DFT results

r2SCAN+DMFT at 600 K, paramagnetic run on MgMnN2 [I-42d], double counting: following, bands: r2scan, kelvin: 600 finished: calculated paramagnetic-phase band gap from dynamical mean-field theory = 0.0 eV, long-time local moment from DMFT = 1.66 μ_B, instantaneous local moment from dynamical mean-field theory = 2.44 μ_B
PBEsol+DMFT at 600 K with a fixed double counting, paramagnetic run on cubic Al2FeNi [#225], double counting: fixed, kelvin: 600 finished: calculated paramagnetic-phase band gap from dynamical mean-field theory = 0.0 eV, mass enhancement m*/m from DFT+DMFT = 1.80, Sommerfeld parameter γ per f.u. in dynamical mean-field theory (DMFT) = 10.7 mJ/(mol K²), largest persistent on-site moment along one axis in the paramagnetic DMFT solution = 0.50 μ_B, largest single-axis instantaneous local moment from dynamical mean-field theory = 1.68 μ_B
r2SCAN+DMFT at 600 K with a fixed double counting, paramagnetic run on tetragonal Fe4Ga8Sc [#139], double counting: fixed, bands: r2scan, kelvin: 600 finished: calculated paramagnetic-phase band gap from dynamical mean-field theory = 0.0 eV, largest persistent on-site moment along one axis in the paramagnetic DMFT solution = 1.16 μ_B, largest single-axis instantaneous local moment from dynamical mean-field theory = 2.01 μ_B
r2SCAN+DMFT at 600 K with a fixed double counting, paramagnetic run on rhombohedral Li8NbSe6 [#148], double counting: fixed, bands: r2scan, kelvin: 600 finished: calculated paramagnetic-phase band gap from dynamical mean-field theory = 0.0 eV, largest persistent on-site moment along one axis in the paramagnetic DMFT solution = 0.94 μ_B, largest single-axis instantaneous local moment from dynamical mean-field theory = 1.72 μ_B
r2SCAN+DMFT at 600 K, paramagnetic run on MnNbN [P4/nmm], double counting: following, bands: r2scan, kelvin: 600 finished: calculated paramagnetic-phase band gap from dynamical mean-field theory = 0.0 eV, long-time local moment from DMFT = 0.87 μ_B, instantaneous local moment from dynamical mean-field theory = 2.07 μ_B
r2SCAN+DMFT at 600 K with a fixed double counting, paramagnetic run on orthorhombic ordered Mg1.5Zn0.5Fe2Pd3Al3 [#47], double counting: fixed, bands: r2scan, kelvin: 600 finished: calculated paramagnetic-phase band gap from dynamical mean-field theory = 0.0 eV, largest persistent on-site moment along one axis in the paramagnetic DMFT solution = 0.70 μ_B, largest single-axis instantaneous local moment from dynamical mean-field theory = 1.76 μ_B
PBEsol+DMFT at 600 K with a fixed double counting, paramagnetic run on tetragonal CFeTh [#131], double counting: fixed, bands: pbesol, kelvin: 600 finished: calculated paramagnetic-phase band gap from dynamical mean-field theory = 0.0 eV, mass enhancement m*/m from DFT+DMFT = 2.10, Sommerfeld parameter γ per f.u. in dynamical mean-field theory (DMFT) = 14.4 mJ/(mol K²), largest persistent on-site moment along one axis in the paramagnetic DMFT solution = 0.80 μ_B, largest single-axis instantaneous local moment from dynamical mean-field theory = 1.92 μ_B
r2SCAN+DMFT at 600 K with J = 0.45 eV and a fixed double counting, paramagnetic run on cubic TiVZn4 [#216], j: 0.45, double counting: fixed, bands: r2scan, kelvin: 600 finished: calculated paramagnetic-phase band gap from dynamical mean-field theory = 0.0 eV, largest persistent on-site moment along one axis in the paramagnetic DMFT solution = 0.92 μ_B, largest single-axis instantaneous local moment from dynamical mean-field theory = 2.05 μ_B
r2SCAN+DMFT at 600 K, paramagnetic run on orthorhombic KMoNbO6Sr [#70], double counting: following, bands: r2scan, kelvin: 600 finished: calculated paramagnetic-phase band gap from dynamical mean-field theory = 0.0 eV, largest persistent on-site moment along one axis in the paramagnetic DMFT solution = 0.82 μ_B, largest single-axis instantaneous local moment from dynamical mean-field theory = 1.82 μ_B
r2SCAN+DMFT at 600 K with a fixed double counting, paramagnetic run on tetragonal Al24MnTi7 [#123], double counting: fixed, bands: r2scan, kelvin: 600 finished: calculated paramagnetic-phase band gap from dynamical mean-field theory = 0.0 eV, largest single-axis instantaneous local moment from dynamical mean-field theory = 2.27 μ_B
r2SCAN+DMFT at 600 K with a fixed double counting, paramagnetic run on orthorhombic C2MnSc [#38], double counting: fixed, bands: r2scan, kelvin: 600 finished: calculated paramagnetic-phase band gap from dynamical mean-field theory = 0.0 eV, largest persistent on-site moment along one axis in the paramagnetic DMFT solution = 0.86 μ_B, largest single-axis instantaneous local moment from dynamical mean-field theory = 2.11 μ_B
r2SCAN+DMFT at 600 K with a fixed double counting, paramagnetic run on tetragonal Co2Nb [#139], double counting: fixed, bands: r2scan, kelvin: 600 finished: calculated paramagnetic-phase band gap from dynamical mean-field theory = 0.0 eV, largest persistent on-site moment along one axis in the paramagnetic DMFT solution = 0.65 μ_B, largest single-axis instantaneous local moment from dynamical mean-field theory = 1.72 μ_B; vs experiment: Co2Nb (MgCu2 type, Fd-3m): band gap = 0 eV (a metal, no gap)
PBEsol+DMFT at 600 K with a fixed double counting, paramagnetic run on tetragonal CMn2Ti3V [#123] finished: calculated paramagnetic-phase band gap from dynamical mean-field theory = 0.0 eV, mass enhancement m*/m from DFT+DMFT = 1.33, Sommerfeld parameter γ per f.u. in dynamical mean-field theory (DMFT) = 25.6 mJ/(mol K²), largest single-axis instantaneous local moment from dynamical mean-field theory = 2.03 μ_B, largest persistent on-site moment along one axis in the paramagnetic DMFT solution = 0.42 μ_B
r2SCAN+DMFT at 600 K with a fixed double counting, paramagnetic run on tetragonal AsCo4Mn2Si [#123], double counting: fixed, kelvin: 600 finished: calculated paramagnetic-phase band gap from dynamical mean-field theory = 0.0 eV, largest persistent on-site moment along one axis in the paramagnetic DMFT solution = 3.45 μ_B, largest single-axis instantaneous local moment from dynamical mean-field theory = 3.61 μ_B
r2SCAN+DMFT at 600 K, paramagnetic run on hexagonal O3SrV [#194], double counting: following, bands: r2scan, kelvin: 600 finished: calculated paramagnetic-phase band gap from dynamical mean-field theory = 0.0 eV, largest single-axis instantaneous local moment from dynamical mean-field theory = 1.56 μ_B
PBEsol+DMFT at 600 K with a fixed double counting, paramagnetic run on tetragonal O6Rh2Ru [#136], double counting: fixed, bands: pbesol, kelvin: 600 finished: calculated paramagnetic-phase band gap from dynamical mean-field theory = 0.0 eV, mass enhancement m*/m from DFT+DMFT = 1.44, Sommerfeld parameter γ per f.u. in dynamical mean-field theory (DMFT) = 18.6 mJ/(mol K²), largest persistent on-site moment along one axis in the paramagnetic DMFT solution = 0.62 μ_B, largest single-axis instantaneous local moment from dynamical mean-field theory = 1.70 μ_B